{"formula": "TlSb(AsO4)2", "sg": "P-3", "xc": "r²SCAN", "Eg (r2SCAN, no SOC) [eV]": 2.76}
{"formula": "Ba2LaV3O11", "sg": "P2_1/c", "xc": "r²SCAN", "Eg (r2SCAN, no SOC) [eV]": 3.93}
{"formula": "AsSCl", "sg": "P21/c", "xc": "r²SCAN", "Eg (r2SCAN, no SOC) [eV]": 2.33}
{"formula": "LiGaAs2O7", "sg": "C2", "xc": "r²SCAN", "Eg (r2SCAN, no SOC) [eV]": 3.77}
{"formula": "La2BrCl5", "sg": "Pm", "xc": "r²SCAN", "Eg (r2SCAN, no SOC) [eV]": 4.17}
{"formula": "KNbV2O8", "sg": "Pnma", "xc": "r²SCAN", "Eg (r2SCAN, no SOC) [eV]": 2.92}
{"formula": "NaCuO2", "sg": "C2/m", "xc": "r²SCAN", "Eg (r2SCAN, no SOC) [eV]": 0.86}
{"formula": "Mg2ZnTe3", "sg": "Cc", "xc": "r²SCAN", "Eg (r2SCAN, no SOC) [eV]": 2.65}